Calculated properties

| compound | space group | method | result |
|---|---|---|---|
| Bi2Se2S | P2/m | PBE+D3(BJ) | average distance between S and its 3 nearest neighbours 2.745 angstrom; average distance between Se and its 3 nearest neighbours 2.959 angstrom |
| Bi2S2Se | P2/m | PBE+D3(BJ) | average distance between S and its 3 nearest neighbours 2.848 angstrom |
| Ga2TeSSe | Cc | GGA-PBEsol | average distance between S and its 3 nearest neighbours 2.376 angstrom; average distance between Te and its 3 nearest neighbours 2.637 angstrom |
| Bi4Sb4Se5STe6 | Pm | PBE+D3(BJ) | average distance between S and its 3 nearest neighbours 2.770 angstrom; average distance between Se and its 3 nearest neighbours 2.990 angstrom |
| Pt3TeSSe4 | Cm | PBE+D3(BJ) | average distance between S and its 3 nearest neighbours 2.441 angstrom; average distance between Te and its 3 nearest neighbours 2.639 angstrom |
| Co3Ni3Sn4Te2S2 | Cm | GGA-PBEsol | average distance between S and its 3 nearest neighbours 2.149 angstrom; average distance between Te and its 3 nearest neighbours 2.444 angstrom |
| SbGaSe2S | Pm | PBE+D3(BJ) | average distance between S and its 3 nearest neighbours 2.529 angstrom |
| W2Mo2SeSTe6 | Cm | rev-vdW-DF2 | average distance between S and its 3 nearest neighbours 2.441 angstrom; average distance between Se and its 3 nearest neighbours 2.566 angstrom |
| Ge4S2SeTe | Pm | rVV10 | average distance between S and its 3 nearest neighbours 2.515 angstrom |